Computed values

HSE06 hybrid DFT gives tetragonal Hf-V-Ru compound HfV$_{3}$Ru$_{4}$ (P4/mmm, tetragonal) a magnetization M of 0.4 μB/atom.